Calculated properties

rhombohedral K₃Cu₃As₂ (No. 166) ((0001)-plane biaxial strain: -3%) was studied in HSEsol, where its calculated band gap equals 1.93 eV.
Within r2SCAN+rVV10, trigonal NbMoS₂Se₂ (No. 156) ((0001)-plane biaxial strain: -3.6%) is found to have a density of states within about 0.2 eV of the Fermi level of 0.437 states/eV per atom.
Within vdW-DF-C09, rhombohedral Li₂SbPO₆ (No. 148) (remark: without LO-TO splitting) is found to have a top optical phonon of 776 cm-1.
Within PBEsol, AlBN2 (P3m1) (at 16 GPa) is found to have a volume of 7.8 Å³/atom.
cubic BaSrZrHfO₆ (No. 216) was studied in r2SCAN, where its density equals 6.825 g/cm³, its mean distance to the nearest neighbour equals 2.244 Å, its lattice constant a equals 8.315 Å and its mean distance from the Hf site to its 6 nearest neighbours equals 2.067 Å.
A two-dimensional structure of indium monosulfide (InS) was studied in PBEsol, where its mean distance to the nearest neighbour equals 2.517 Å, its height between the outermost atoms equals 5.159 Å, its lattice constant a equals 3.842 Å and its mean distance from the S site to its 3 nearest neighbours equals 2.517 Å.
A sheet of WMoS4 (on the lattice of WMoSe4) was studied in PBE0@PBE, where its calculated smallest direct gap equals 2.594 eV.
Within r2SCAN, a two-dimensional structure of molybdenum ditelluride (MoTe₂) (uniaxially strained in-plane by +1.6%, normal to a shortest lattice vector, remaining dimensions unchanged) is found to have a lowest optical phonon at the zone centre (negative if imaginary) of 116.4 cm⁻¹.
tetragonal La₂TiScO₆ (No. 123) was studied in SevenNet-0 (machine-learned potential), where its volume equals 12.9 Å³/atom.
aluminum nitride (AlN) was studied in GW (G0W0@PBEsol), where its calculated smallest direct gap equals 5.755 eV. Experiment gives AlN (P63mc) a band gap of 6.2 eV (wurtzite, 300 K, direct).
In2AlAs2Sb (P3m1) was studied in r2SCAN+D3(BJ) (remark: doubtful: it includes the strain energy of another functional's geometry), where its energy of formation equals -0.30 eV/atom.
Within PBE, tetragonal Ca₂TiRuO₆ (No. 123) is found to have an energy of formation of -2.40 eV/atom.